DFT results

With DFT-PBEsol, we obtain for a Bi_S center (site 2 of 2) in Zn2SSe in R3m (on 1 of 8 sublattice sites) (remark: doubtful: the moment doesn't fit the electron count, so bands are partly filled on this k-mesh) a net spin magnetisation per cell of 0.559 μ_B and a largest on-site spin moment of 0.161 μ_B.
With DFT-PBE, we obtain for a N_O center (site 3 of 4) in HfSn3O8 in P2/m (with 12.5% nitrogen) a net spin magnetisation per cell of 1 μ_B and a largest on-site spin moment of 0.709 μ_B.
With DFT-r2SCAN, we obtain for a v_Ba× center (10-fold site) in Ba3GeO5 in I4/mcm (36-atom supercell) a net spin magnetisation per cell of 2 μ_B and a largest on-site spin moment of 0.454 μ_B.
Calculations on a Ge_i× center in germanium-I (32-atom supercell) with DFT-r2SCAN (remark: doubtful: the moment doesn't fit the electron count, so bands are partly filled on this k-mesh) yield a net spin magnetisation per cell of 1.085 μ_B and a largest on-site spin moment of 0.110 μ_B.
With DFT (LDA), we obtain for a Se_Br center (13-fold site) in phosgenite-type Pb2CO3Br2 (on 1 of 8 sublattice sites) (remark: doubtful) a net spin magnetisation per cell of 0.939 μ_B.
Calculations on a Sb_Te center in a sheet of MoSTe (with 14.3% antimony) with DFT-PBE (remark: doubtful: the moment doesn't fit the electron count, so bands are partly filled on this k-mesh) yield a net spin magnetisation per cell of 0.555 μ_B and a largest on-site spin moment of 0.052 μ_B.
With DFT-PBEsol, we obtain for a neutral Cs interstitial in α-CsCl in Pm-3m (32-atom cell) a net spin magnetisation per cell of 1 μ_B and a largest on-site spin moment of 0.076 μ_B.
Calculations on an O_i× center in manganese(II) oxide in R-3m (28-atom supercell) with DFT-PBEsol yield a net spin magnetisation per cell of 2 μ_B and a largest on-site spin moment of 4.290 μ_B.
Calculations on a H_i× center in calcite-type iron borate (40-atom supercell) with revPBE (remark: doubtful) yield a net spin magnetisation per cell of 0.089 μ_B and a largest on-site spin moment of 3.687 μ_B.
Calculations on a Ca_Sc center in ScIn3O6 in R3 (on 1 of 4 sublattice sites) with LAK yield a net spin magnetisation per cell of 0.998 μ_B and a largest on-site spin moment of 0.076 μ_B.
Calculations on a v_Ba× center in Ba2SnTiO6 in Fm-3m (30-atom supercell) with DFT-r2SCAN yield a net spin magnetisation per cell of 2 μ_B and a largest on-site spin moment of 0.137 μ_B.
Calculations on Si substituting for As in CaAs2O6 in P-31m (1 in 6) with DFT-PBE yield a net spin magnetisation per cell of 1 μ_B and a largest on-site spin moment of 0.109 μ_B.
With DFT (LDA), we obtain for a Cu_Cd center in Mg2CdZnO4 in R3m (on 1 of 4 sublattice sites) (remark: doubtful) a net spin magnetisation per cell of 0.000 μ_B and a largest on-site spin moment of 0.000 μ_B.
With DFT-r2SCAN, we obtain for Te substituting for As in Sr4As2O in I4/mmm (1 in 10) (remark: doubtful) a net spin magnetisation per cell of 0.146 μ_B and a largest on-site spin moment of 0.003 μ_B.
Calculations on a Si_As center in thallium(I) arsenate in P63 (on 1 of 4 sublattice sites) with DFT-PBE (remark: doubtful) yield a net spin magnetisation per cell of 0.334 μ_B and a largest on-site spin moment of 0.044 μ_B.
Calculations on a Pb_Bi center in ScBi2AlO6 in R-3 (on 1 of 8 sublattice sites) with mBJ yield a net spin magnetisation per cell of 1 μ_B and a largest on-site spin moment of 0.211 μ_B.